First-principles data

With r2SCAN meta-GGA, we obtain for V$_5$Fe$_4$P$_4$ (#87) a computed band gap of 0.00 eV.

With r2SCAN meta-GGA, we obtain for VAlGe (#129) a cell volume per atom of 15.4 A^3/atom.

Calculations on Fe$_2$P$_3$S (#6) with r2SCAN meta-GGA yield an elastic tensor component C$_{46}$ of -1.5 GPa.

Calculations on ScNi$_{12}$B$_6$ (#166) with r2SCAN meta-GGA yield an unscreened free-carrier plasma energy ħω_p of 3.28 eV, a smallest principal Drude plasma energy ħω_p of 3.16 eV, a ħω of the lowest plasmon of 13.46 eV, a plasmonic FOM (−Re ε/Im ε) at 633 nm of 0.27, a fraction of incident sunlight absorbed by an opaque specimen of 41 % and a T$_{vis}$ of a 10 nm film of 30 %.

Calculations on ScPd$_{15}$Zn$_4$ (#123) with r2SCAN meta-GGA yield a CIELAB lightness L* of 81, a CIE 1976 a* coordinate of 0.00, a CIELAB b* of 1 and a CIELAB chroma C* of 1.

Calculations on CsLaMgI6 (P312) with r2SCAN+rVV10 yield a zz component of the Cs electric-field-gradient tensor in its principal axis system of -2.69 ×10²¹ V/m², a Cs quadrupolar asymmetry parameter η$_Q$ of 0.00, a Cs quadrupolar coupling magnitude of 0.223 MHz, a frequency of the uppermost Cs NQR line of 0.048 MHz, a zz component of the La electric-field-gradient tensor in its principal axis system of 1.44 ×10²¹ V/m² and a La quadrupolar asymmetry parameter η$_Q$ of 0.00.

Calculations on Y$_3$CuSe$_2$ (#12) with r2SCAN meta-GGA yield a CIELAB lightness L* of 62, a CIE 1976 a* coordinate of 5, a CIELAB b* of 9 and a CIELAB chroma C* of 11.

With r2SCAN meta-GGA, we obtain for ZrVGa (#62) an average QTAIM charge of Zr of 1.31 e, an average QTAIM charge of V of 0.36 e and an average QTAIM charge of Ga of -1.68 e.